First-principles data

With r2SCAN on HSE06 geometries, we obtain for the boron-chromium pair (B_Si–Cr_i) in elemental silicon (charge 0, spin 5/2, about C3v symmetry, nucleus: Cr with 1 B at 2.25 Å and 9 Si at 2.47 to 2.79 Å, part of the defect and with the most spin) (remark: transition-metal guests' couplings missed their lab check; the orbital term is left out, and may be large; in a test radical the isotropic part was over 25% off the all-electron value) an A_iso(⁵³Cr) of 7.36 MHz and an anisotropic hyperfine constant b of ⁵³Cr (A∥ = a + 2b) of 0.13 MHz. Calculations on chromium replacing silicon (Cr_Si) in 4H-carborundum (P63mc, hexagonal) (4H polytype, charge -1, spin 3/2, on the quasi-cubic site of Si, about Cs symmetry, nucleus: Cr with 4 C at 2.00 to 2.03 Å, part of the defect and with the most spin) with PBEsol on HSE06 geometries (remark: transition-metal guests' couplings missed their lab check; the orbital term is left out, and may be large) yield an A_iso(⁵³Cr) of 14.8 MHz and an anisotropic hyperfine constant b of ⁵³Cr (A∥ = a + 2b) of -3.49 MHz.